{"formula": "amorphous In-Ga-Zn oxide (In:Ga:Zn = 1:4:1)", "case": "Ga atom (bonded to 4 O; 3.26 Å from the defect) at interstitial H (charge +1; as a hydroxyl; nearest metals Zn at 2.4 Å, Ga at 2.6 Å, In at 2.7 Å, Ga at 2.9 Å and Ga at 3.3 Å)", "xc": "DFT-r2SCAN", "remark": "not checked against measurements; a learned potential made the glass; without the cell's charged background, about 0.2 eV higher per unit of positive charge; with the core hole its sign may differ", "initial-state Ga 1s core-level binding energy shift relative to the Ga average in the defect-free film [eV]": -0.01, "Ga 1s binding energy shift without final-state effects, relative to the same atom in the absence of the defect [eV]": -0.06}
{"formula": "a-GaZnO (Ga:Zn = 2:1)", "case": "Ga atom (neighbours O at 1.85, 1.88 and 1.92 Å; H at 1.59 Å; nearest metal Ga at 3.16 Å; 1.59 Å from the defect) at an O vacancy holding one H (charge +1; as H on metal; the missing O was bonded to 2 Ga and 1 Zn; nearest metals Ga at 1.6 Å, Zn at 2.4 Å, Ga at 2.4 Å, Ga at 3.1 Å and Ga at 3.1 Å)", "xc": "DFT-r2SCAN", "remark": "not checked against measurements; a learned potential made the glass; without the cell's charged background, about 0.2 eV higher per unit of positive charge; with the core hole its sign may differ", "initial-state Ga 1s core-level binding energy shift relative to the Ga average in the defect-free film [eV]": 0.74, "Ga 1s binding energy shift without final-state effects, relative to the same atom in the absence of the defect [eV]": 0.61}
{"formula": "amorphous multicomponent oxide with In, Ga and Zn cations in a mole ratio of 1:2:1", "case": "Ga atom (bonded to 4 O; 2.75 Å from the defect) at interstitial H (charge -1; as H on metal; nearest metals Ga at 1.6 Å, Zn at 2.6 Å, Ga at 2.8 Å, Zn at 2.9 Å and In at 3.0 Å)", "xc": "DFT-r2SCAN", "remark": "not checked against measurements; a learned potential made the glass; usually not the lowest form at this charge; includes a lasting rearrangement of the glass; without the cell's charged background, about 0.2 eV higher per unit of positive charge; with the core hole its sign may differ", "initial-state Ga 1s core-level binding energy shift relative to the Ga average in the defect-free film [eV]": -0.19, "Ga 1s binding energy shift without final-state effects, relative to the same atom in the absence of the defect [eV]": -0.03}
{"formula": "amorphous multicomponent oxide with In, Ga and Zn cations in a mole ratio of 2:3:1", "case": "Ga atom (bonded to 5 O; 3.95 Å from the defect) at an O vacancy (charge 0; the missing O was bonded to 1 In, 1 Ga and 1 Zn; nearest metals In at 1.8 Å, Ga at 2.0 Å, Zn at 2.2 Å, In at 3.3 Å and In at 3.5 Å)", "xc": "DFT-r2SCAN", "remark": "not checked against measurements; a learned potential made the glass; includes a lasting rearrangement of the glass; with the core hole its sign may differ", "initial-state Ga 1s core-level binding energy shift relative to the Ga average in the defect-free film [eV]": 0.36, "Ga 1s binding energy shift without final-state effects, relative to the same atom in the absence of the defect [eV]": -0.04}
{"formula": "amorphous multicomponent oxide with In, Ga and Zn cations in a mole ratio of 3:2:1", "case": "Ga atom (bonded to 4 O; 3.55 Å from the defect) at an O vacancy (charge 0; the missing O was bonded to 1 In, 2 Ga and 1 Zn; nearest metals In at 1.6 Å, Ga at 1.6 Å, Ga at 2.7 Å, Zn at 3.1 Å and Ga at 3.2 Å)", "xc": "DFT-r2SCAN", "remark": "not checked against measurements; a learned potential made the glass; the structure isn't a minimum in HSE06; with the core hole its sign may differ", "initial-state Ga 1s core-level binding energy shift relative to the Ga average in the defect-free film [eV]": -0.10, "Ga 1s binding energy shift without final-state effects, relative to the same atom in the absence of the defect [eV]": -0.01}
{"formula": "amorphous Ga-Zn oxide (Ga:Zn = 1:1)", "case": "Ga atom (bonded to 4 O; 3.44 Å from the defect) at an O vacancy (charge 0; the missing O was bonded to 2 Ga and 1 Zn; nearest metals Zn at 1.4 Å, Ga at 1.7 Å, Ga at 3.0 Å, Ga at 3.1 Å and Ga at 3.4 Å)", "xc": "DFT-r2SCAN", "remark": "not checked against measurements; a learned potential made the glass; with the core hole its sign may differ", "initial-state Ga 1s core-level binding energy shift relative to the Ga average in the defect-free film [eV]": 0.37, "Ga 1s binding energy shift without final-state effects, relative to the same atom in the absence of the defect [eV]": 0.15}